Calculated properties

According to DFT (PBEsol), rhombohedral NiCoFe<sub>3</sub> (No. 160) (remark: not the ground state) has a mean density of states in a window of roughly ±0.2 eV centred on E<sub>F</sub> of 1.436 states/eV per atom, a spin polarisation in the vicinity of the Fermi level of 5.47 %, a G<sub>VRH</sub> of 58.07 GPa, a Young's modulus (Voigt–Reuss–Hill average) of 153.3 GPa, a C<sub>11</sub> of 246.0 GPa and a C<sub>12</sub> of 79.91 GPa.